180° ferroelectric domain wall lying in the (11-20) plane of wurtzite Al0.417Ga0.583N, armchair inversion domain boundary, single random configuration of 240 sites by r2SCAN+rVV10 -> mean bond length of Al (inside a domain) 1.891 Å, mean bond length of Ga (inside a domain) 1.943 Å, mean bond length of Al (at the wall) 1.885 Å, mean bond length of Ga (at the wall) 1.937 Å
TiO2:Al (rutile, 2 Al_Ti + 1 V_O in 16 f.u.), lowest arrangement found, (110) film at 0% biaxial strain, space group Fmm2 by r2SCAN+rVV10 (remark: not checked against measurements; for one orientation of the dopants) -> mean bond length of Al 1.901 Å, shortest bond of Al 1.865 Å, effective coordination number of Al 5.9, largest displacement of Al from its ideal site 0.07 Å, mean bond length of Ti 1.936 Å, shortest bond of Ti 1.752 Å
the 180° domain wall on (31-40) in wurtzite AlN, an IDB* with a kink every 3½ cells, whose step moves those kinks, at +2% biaxial strain across the polar axis by r2SCAN+rVV10 -> mean bond length of Al (inside a domain) 1.908 Å, mean bond length of Al (at the wall) 1.904 Å, mean bond length of Al (at the moving wall's transition state) 1.909 Å
180° ferroelectric domain wall lying in the (11-20) plane of wurtzite Al0.667Ga0.333N, armchair inversion domain boundary, single random configuration of 240 sites by r2SCAN+rVV10 -> mean bond length of Al (inside a domain) 1.891 Å, mean bond length of Ga (inside a domain) 1.941 Å, mean bond length of Al (at the wall) 1.884 Å, mean bond length of Ga (at the wall) 1.936 Å
perovskite SrTiO3 with 1 Sr replaced by La and 1 Ti by Al in a supercell of 4 formula units, (001) film strained to lattice-match SrRuO3, minimum-energy configuration among those sampled, P1 space group by r2SCAN+rVV10 (remark: not checked against measurements; for one orientation of the dopants) -> mean bond length of Al 1.933 Å, shortest bond of Al 1.912 Å, effective coordination number of Al 6, largest displacement of Al from its ideal site 0.01 Å, largest displacement of O from its ideal site 0.28 Å
180° ferroelectric domain wall lying in the (10-10) plane of wurtzite Al0.667Sc0.167Ga0.167N, IDB* (zigzag) domain wall, one random supercell of 216 sites, no configurational averaging by r2SCAN+rVV10 -> mean bond length of Al (inside a domain) 1.901 Å, mean bond length of Sc (inside a domain) 2.060 Å, mean bond length of Ga (inside a domain) 1.956 Å, mean bond length of Al (at the wall) 1.895 Å, mean bond length of Sc (at the wall) 2.065 Å, mean bond length of Ga (at the wall) 1.949 Å
the 180° domain wall on (10-10) in wurtzite Al0.750In0.250N, the zigzag inversion boundary IDB*, one random arrangement of 216 sites by r2SCAN+rVV10 -> mean bond length of Al (inside a domain) 1.906 Å, mean bond length of In (inside a domain) 2.122 Å, mean bond length of Al (at the wall) 1.898 Å, mean bond length of In (at the wall) 2.127 Å
180° ferroelectric domain wall lying in the (10-10) plane of wurtzite Al0.954Sc0.046N, IDB* (zigzag) domain wall, one random supercell of 216 sites, no configurational averaging by r2SCAN+rVV10 -> mean bond length of Al (inside a domain) 1.892 Å, mean bond length of Sc (inside a domain) 2.051 Å, mean bond length of Al (at the wall) 1.887 Å, mean bond length of Sc (at the wall) 2.053 Å
180° ferroelectric domain wall lying in the (10-10) plane of wurtzite Al0.630Sc0.370N, IDB* (zigzag) domain wall, one random supercell of 216 sites, no configurational averaging by r2SCAN+rVV10 -> mean bond length of Al (inside a domain) 1.911 Å, mean bond length of Sc (inside a domain) 2.087 Å, mean bond length of Al (at the wall) 1.908 Å, mean bond length of Sc (at the wall) 2.092 Å
TiO2:Al,Ta (α-PbO2 type, 1 Al_Ti + 1 Ta_Ti per 16 f.u.), most stable arrangement identified, P1 cell fully relaxed at 0 GPa by r2SCAN+rVV10 (remark: not checked against measurements; the α-PbO2-type cell's phonons weren't tested) -> mean bond length of Al 1.916 Å, effective coordination number of Al 5.9, mean bond length of Ti 1.940 Å, effective coordination number of Ti 5.5, mean bond length of Ta 1.968 Å, effective coordination number of Ta 5.7
180° ferroelectric domain wall lying in the (21-30) plane of wurtzite Al0.583Sc0.417N, IDB* inversion domain boundary, kinks every 2½ unit cells, wall step by motion of these kinks, one realization of random disorder on 216 sites by r2SCAN+rVV10 -> mean bond length of Al (inside a domain) 1.917 Å, mean bond length of Sc (inside a domain) 2.088 Å, mean bond length of Al (at the wall) 1.919 Å, mean bond length of Sc (at the wall) 2.079 Å
180° ferroelectric domain wall lying in the (21-30) plane of wurtzite Al0.917Ga0.083N, IDB* inversion domain boundary, kinks every 2½ unit cells, wall step by motion of these kinks, one realization of random disorder on 216 sites by r2SCAN+rVV10 -> mean bond length of Al (inside a domain) 1.890 Å, mean bond length of Ga (inside a domain) 1.941 Å, mean bond length of Al (at the wall) 1.883 Å, mean bond length of Ga (at the wall) 1.935 Å